With r2SCAN+D4, we obtain for the (100) surface of Cd$_{2}$Zn$_{3}$SSe$_{4}$ [C2] (9.1 Å film) an ionisation energy of 5.68 eV.